1. Ti4Cr2C5As (space group P63/mmc): r²SCAN elastic shear modulus 128 GPa, Young modulus 320 GPa
2. tetragonal Fe2MnV4 (space group P4/mmm): r²SCAN elastic shear modulus 89 GPa, Young modulus 205 GPa
3. LaMgGaTe4 (space group I-4): r²SCAN+rVV10 elastic shear modulus 19 GPa, Young modulus 49 GPa
4. tetragonal Fe2BaAs2: GGA-PBEsol elastic shear modulus 43 GPa, Young modulus 109 GPa
5. tetragonal TiThO4 (space group I4_1/a): r²SCAN elastic shear modulus 45 GPa, Young modulus 125 GPa
6. Ba3V2O8 (space group R-3m): r²SCAN elastic shear modulus 35 GPa, Young modulus 92 GPa
7. tetragonal MgB2O4 (space group I422): r²SCAN elastic shear modulus 61 GPa, Young modulus 159 GPa
8. cubic TiAcO3 (space group Pm-3m): r²SCAN elastic shear modulus 78 GPa, Young modulus 205 GPa